Crystal & Symmetry & Case & Functional & Remark & Result & experiment \\
\hline
Nb$_3$Co$_2$Mg$_3$ & P$\bar{6}$2m, hexagonal & - & DFT-LDA & - & density of states within about 0.2 eV of the Fermi level 0.762 states/eV per atom & - \\
Ni$_7$Ge & Fm$\bar{3}$m, cubic & - & WC & - & density of states within about 0.2 eV of the Fermi level 1.326 states/eV per atom; spin polarisation near the Fermi level -61.57 %; largest spin moment on one atom 0.536 μB & - \\
Si$_3$C & R3m, rhombohedral & - & GGA-PBEsol & - & density of states within about 0.2 eV of the Fermi level 0.224 states/eV per atom; mean Fermi velocity 8.120 10⁵ m/s; Drude plasma energy (mean over directions) 5.429 eV; Drude plasma energy (in the basal plane) 5.648 eV; Drude plasma energy (along c) 4.961 eV; resistivity times mean free path, ρλ (mean over directions) 14.58 10⁻¹⁶ Ω m² & - \\
Nb$_2$AlN & P6$_3$/mmc, hexagonal & - & DFT-LDA & - & density of states within about 0.2 eV of the Fermi level 0.280 states/eV per atom & - \\
DyIrSi$_3$ & I4mm, tetragonal & - & HSE12s & - & density of states within about 0.2 eV of the Fermi level 0.216 states/eV per atom; spin polarisation near the Fermi level 1.00 %; largest spin moment on one atom 5.050 μB & ordered moment = 8.7 μB (for Dy, average moment, incommensurate modulated structure, 161Dy Mossbauer) \\
CdPb$_4$SSe$_4$ & I$\bar{4}$m2, tetragonal & on the lattice of CdHg4SSe4 & GGA-PBEsol & - & density of states within about 0.2 eV of the Fermi level 0.172 states/eV per atom & - \\
TaPd & P4/nmm & -1.6% uniaxial strain along [100] & SCAN & - & density of states within about 0.2 eV of the Fermi level 0.504 states/eV per atom; mean Fermi velocity 4.913 10⁵ m/s; energy relative to the unstrained cell 1.353 meV/atom; uniaxial stress, positive in tension -1.660 GPa & - \\
HfZr$_2$N & Immm, orthorhombic & - & r²SCAN & - & density of states within about 0.2 eV of the Fermi level 0.470 states/eV per atom; mean Fermi velocity 4.114 10⁵ m/s & - \\
B19 TiPt & Pmma, orthorhombic & +2% biaxial strain in the (001) plane, other dimensions held & rev-vdW-DF2 & - & density of states within about 0.2 eV of the Fermi level 1.058 states/eV per atom; mean Fermi velocity 3.189 10⁵ m/s & - \\
ZrTe$_2$ & R$\bar{3}$m, rhombohedral & -0.5% biaxial strain in the (0001) plane & DFT-LDA & - & density of states within about 0.2 eV of the Fermi level 0.314 states/eV per atom; mean Fermi velocity 4.727 10⁵ m/s; energy relative to the unstrained cell 0.287 meV/atom; mean in-plane stress, positive in tension -0.416 GPa & - \\
Ti$_4$Pd & I4/mmm, tetragonal & - & revTPSS & - & density of states within about 0.2 eV of the Fermi level 1.357 states/eV per atom & - \\
Cr2Ir & Cmcm & +3.38% shear strain between [100] and [010] & PBEsol+SOC & - & density of states within about 0.2 eV of the Fermi level 1.216 states/eV per atom & - \\
ZrTaRh$_2$ & P4/mmm, tetragonal & - & LDA (VWN) & - & density of states within about 0.2 eV of the Fermi level 0.792 states/eV per atom; mean Fermi velocity 3.216 10⁵ m/s & - \\
RuCu & Pmma, orthorhombic & - & HSE & doubtful & density of states within about 0.2 eV of the Fermi level 0.491 states/eV per atom; mean Fermi velocity 4.957 10⁵ m/s & - \\
BaAg$_2$Pb$_2$ & I4/mmm, tetragonal & - & r²SCAN & - & density of states within about 0.2 eV of the Fermi level 0.370 states/eV per atom & - \\
Sn$_3$Se$_4$Te$_2$ & P$\bar{3}$m1, trigonal & +1.6% uniaxial strain along [11-20] & optB86b-vdW & - & density of states within about 0.2 eV of the Fermi level 0.230 states/eV per atom & - \\
AgRhPdZn & F$\bar{4}$3m, cubic & - & r²SCAN & - & density of states within about 0.2 eV of the Fermi level 0.820 states/eV per atom; mean Fermi velocity 2.776 10⁵ m/s & - \\
NiAg$_7$ & Fm$\bar{3}$m, cubic & - & DFT-LDA & - & density of states within about 0.2 eV of the Fermi level 0.294 states/eV per atom & - \\
InSbNAs & R3m, rhombohedral & - & GGA-PBEsol & - & density of states within about 0.2 eV of the Fermi level 0.339 states/eV per atom & - \\
L12 HfIr$_3$ & - & - & DFT-LDA & - & density of states within about 0.2 eV of the Fermi level 0.716 states/eV per atom; mean Fermi velocity 4.967 10⁵ m/s & - \\
Ti$_5$Ir & P4/mmm, tetragonal & - & GGA-PBEsol & - & density of states within about 0.2 eV of the Fermi level 1.245 states/eV per atom; shear modulus (Hill average) 61.62 GPa; Young's modulus (Hill average) 161.5 GPa; elastic constant C11 237.7 GPa; elastic constant C12 96.08 GPa; elastic constant C13 117.4 GPa & - \\
CrGa$_2$Se$_4$ & P$\bar{3}$m1, trigonal & - & GGA-PBEsol & - & density of states within about 0.2 eV of the Fermi level 0.416 states/eV per atom; spin polarisation near the Fermi level 62.96 %; largest spin moment on one atom 3.900 μB & - \\
RuCo$_2$Ni$_2$ & R$\bar{3}$m, rhombohedral & +1.6% biaxial strain in the (0001) plane, other dimensions held & SCAN+rVV10 & - & density of states within about 0.2 eV of the Fermi level 1.176 states/eV per atom; spin polarisation near the Fermi level -43.04 %; largest spin moment on one atom 1.937 μB & - \\
SrAuAg & P$\bar{6}$m2, hexagonal & - & rSCAN & - & density of states within about 0.2 eV of the Fermi level 0.328 states/eV per atom; mean Fermi velocity 7.679 10⁵ m/s & - \\